DFT results

## pristine Mo(110), surface Mo atom (bonded to 10 Mo, and to O and C of the adsorbate; level with the adsorbate-free surface's top heavy atom; one of 3 alike) beside intact adsorbed Cr(CO)6, coverage 0.89 per nm²
RPBE ΔSCF on r2SCAN+rVV10 geometries results
remark: its lab check passed, but had no case like this
Mo 3d5/2 core-level binding energy relative to EF (calibrated against one experimental peak): 227.85 eV
ΔEB(Mo 3d5/2) relative to the substrate line: -0.05 eV